DFT results

We ran r2SCAN with the gap of HSE06, with independent particles on 2H-copper(I) aluminate and found that its extinction coefficient κ of the film at a wavelength of 193 nm is 0.88 and its film n at 193 nm is 1.21.

We ran r2SCAN+rVV10, with independent particles on In4SbS8 (space group #216) and found that its extinction coefficient κ of the film at a wavelength of 193 nm is 2.09 and its film n at 193 nm is 2.20.

When Sn2Ca5 (space group #66) is calculated with r2SCAN, with independent particles, the extinction coefficient κ of the film at a wavelength of 193 nm is 1.58 and the film n at 193 nm is 0.82.

We ran r2SCAN, with independent particles on GaPtMg2 (space group #194) and found that its extinction coefficient κ of the film at a wavelength of 193 nm is 1.56, its film n at 193 nm is 1.18 and its thickness for OD 3 at 193 nm is 71 nm.